Computed values

| compound | system | functional | remark | result |
|---|---|---|---|---|
| amorphous InZnO_x (In/Zn = 2/1) | O atom (bonded to 2 In and 1 Zn; 1.67 Å from the defect) at interstitial H (charge -1; as a hydroxyl; nearest metals Zn at 2.5 Å, Zn at 2.6 Å, In at 2.7 Å, In at 2.8 Å and In at 2.9 Å) | LAK on r2SCAN geometries | such values missed their lab check; a learned potential made the glass; metals trap two of the electrons, and in HSE06 such forms are almost never as stable as charge +1; includes a lasting rearrangement of the glass | ¹⁷O quadrupole coupling C_Q (eQV_zz/h) 3.78 MHz |
| SiHCl₃* dissociation to SiCl₃* and H* on NiSi(010) with mixed Ni/Si termination (indexed with b < a < c) | - | optB88-vdW//rev-vdW-DF2 | the same calculation in rev-vdW-DF2 missed its lab check; the top lies below the separated reactants or products | forward activation barrier from the adsorbed reactant -0.01 eV; transition-state energy relative to the gas-phase reactant -0.99 eV |
| clean monoclinic HfO₂(1̄11) surface | band of the antisymmetric Si-Cl stretch of Cl bonded to Si (one mode per cell) at the reacting site after the step SiCl4 → SiCl3* + Cl*, 1.3 nm² cell | r2SCAN+rVV10 | the product may have lower forms | average length of the stretching bonds 2.024 Å; bond-parallel Cartesian force constant k∥ between the two bonded atoms 15.8 eV/Å² |
| reaction Rh(EtCp)(chd)* → Rh(cyclo[C(CHCH3)CHCHCHCH])(chd)* + H* on Rh(111) precovered with 7.6 CO per nm² | 1.57 nm² cell, chd: 1,3-cyclohexadiene | harmonic transition-state theory on rev-vdW-DF2 | this method missed its lab check on clean surfaces' barriers; may be too fast, as any rise to the separated fragments isn't counted | log10 of the forward rate constant in s⁻¹ at 200 °C 9.3; log10 of the forward rate constant in s⁻¹ at 300 °C 9.9; log10 of the forward rate constant in s⁻¹ at 400 °C 10.3 |
| cubic Y₂O₃ | substitutional germanium impurity at the yttrium site, charge 0, spin 1/2, on the Y site with 6 O at a mean 2.28 Å, about C3 symmetry, nucleus: Y with 6 O at 2.18 to 2.36 Å, 4.22 Å from the atom with the most spin, mean of 3 alike | DD-PBE0 on HSE06 geometries | this charge is never the stable one | integrated spin magnetization in the atom's Voronoi volume 0.000 electrons |
| amorphous SiO₂ with a surface OH density of 4.1 nm⁻² | band of the rock of CH3 bonded to N (mixed with the rock of CH3 bonded to C; the lower in wavenumber of 2 such; 3 modes per cell) at the reacting site before the step O-H* + (O)2Hf(NEtMe)2* → (O)3Hf(NEtMe)* + HNEtMe (earlier: Hf(NEtMe)4 binds at O-H and loses NEtMe as HNEtMe, then the grafted group loses NEtMe as HNEtMe to another O-H), 1.5 nm² cell | r2SCAN+rVV10 | one small patch, and a learned potential made the glass | relative contribution of the named vibration to the band 51 % |
| InAs (F-43m) with Mn replacing 3.12% of the In atoms (5.6×10²⁰ cm⁻³) | periodic array of neutral dopants, at the undoped r2SCAN+rVV10 lattice, no spin-orbit coupling | DFT-r2SCAN | not checked against measurements | total moment μ_tot per dopant 4.06 μ_B; local magnetization on Mn 4.15 μ_B; contribution of Mn's neighbours to the magnetic moment -0.18 μ_B |
| amorphous In-Ga-Zn oxide (In:Ga:Zn = 2:1:1) | O atom (bonded to 4 In; 3.46 Å from the defect) at interstitial H (charge -1; as a hydroxyl; nearest metals In at 2.4 Å, Ga at 2.5 Å, In at 2.8 Å, In at 2.8 Å and In at 3.2 Å) | DFT-r2SCAN | such values missed their lab check; a learned potential made the glass; it may ionize in a larger cell; metals trap two of the electrons, and in HSE06 such forms are almost never as stable as charge +1; includes a lasting rearrangement of the glass | ¹⁷O quadrupole coupling C_Q (eQV_zz/h) 2.48 MHz; quadrupole asymmetry parameter η 0.67 |
| near-interface trivalent silicon (two Si back bonds, one O back bond), HfSiO₄ on Si(001) | 0.7 Å into the Si from interface 1, the upper (001) face of Si against HfSiO4, total charge 0, reaction: Si-H + HF → Si-F + H2 | DFT-r2SCAN | one path at one site in one model; only H's modes are counted, with one too many at the saddle; not checked against measurements | zero-point energy of the transition state minus that of the reactant state, with hydrogen -0.116 eV; ZPE correction to the forward barrier (D) -0.082 eV; zero-point shift of the backward barrier, protium -0.001 eV; zero-point contribution to the barrier of the back reaction with deuterium 0.000 eV; ΔZPE of reaction for H -0.116 eV; reaction ZPE change, products minus reactants, with D -0.082 eV |
| bilayer of SnSSe (S-Sn-Se from the bottom) in AbC AbC stacking | sites lettered from the bottom, anions in capitals | rev-vdW-DF2 with spin-orbit coupling | not checked against measurements | energy of the valence band top at the Gamma point measured from the vacuum level above -5.861 eV; share of the VBM partial charge density in layer 1 from the bottom 98 %; share of the VBM partial charge density in layer 2 from the bottom 2 %; CBM at M vs. vacuum (top surface) -5.307 eV; layer-resolved CBM weight (layer 1, numbered bottom to top) 23 %; layer-resolved CBM weight (layer 2, numbered bottom to top) 77 % |
| GaAs | pair made of an arsenic vacancy defect and a substitutional zinc impurity at the gallium site, charge +1, spin 1/2, about Cs symmetry, nucleus: Ga with 4 As at 2.45 to 2.47 Å, 4.03 Å from the atom with the most spin, mean of 2 alike | DFT-HSE06 | this charge is never the stable one | integrated spin magnetization in the atom's Voronoi volume 0.017 electrons; site-projected net spin of s character (PAW sphere) 0.004 electrons; atomic p spin population ρp (PAW sphere) 0.009 electrons; Nd↑ − Nd↓ in the atom's PAW sphere 0.002 electrons |
| atomic Cl adsorbed on Ni-terminated δ-Ni2Si(100) (axes b < a < c) precovered with 2.9 CH2CHCH2 per nm² | 1.05 nm² cell | rev-vdW-DF2 | - | Bader net charge Q_ads -0.61 e; adsorption-induced work function change 0.15 eV; largest harmonic frequency of the adsorbed species 220 cm⁻¹ |